First-principles data

formula & space group & case & theory & result \\
\hline
Nb$_5$AuSb$_2$ & P$\bar{4}$m2 & (001) face & RPBE & adsorption energy of N by RPBE -1.30 eV \\
ReRh$_2$Ir & Cmcm & (010) face & RPBE & adsorption energy of N by RPBE -0.56 eV; adsorption energy of O by RPBE -0.37 eV; adsorption energy of N less that of O by RPBE -0.19 eV \\
ScPdAl$_2$ & Cmcm & (010) face & RPBE & adsorption energy of N by RPBE -1.71 eV \\
Ru$_2$Os$_2$B$_3$ & R3m & (0001) face & RPBE & adsorption energy of N by RPBE -0.57 eV; adsorption energy of O by RPBE 0.08 eV; adsorption energy of N less that of O by RPBE -0.65 eV \\